Q: What does LAK on r²SCAN geometries give for cubic SiC (3C, F-43m) with 3.12% of the carbon atoms replaced by beryllium (1.5×10²¹ cm⁻³) (periodically repeated neutral impurity with -42m point symmetry, at the pure host's r2SCAN lattice constants, SOC not included) (remark: not checked against measurements; another form is close in energy, and other methods may prefer it; the valence band edge is ill-defined)?
A: The calculated mean energy of the second-lowest minority-spin impurity band in the gap (above the valence band edge) is 1.68 eV, the calculated bottom of the second-lowest minority-spin impurity band in the gap (above the valence band edge) is 1.39 eV, the calculated top of the second-lowest minority-spin impurity band in the gap (above the valence band edge) is 1.93 eV, the filling of the second-lowest minority-spin impurity band in the gap is 0.0 %, the share on Be of the second-lowest minority-spin impurity band in the gap is 26 % and the share on Be's neighbors of the second-lowest minority-spin impurity band in the gap is 34 %.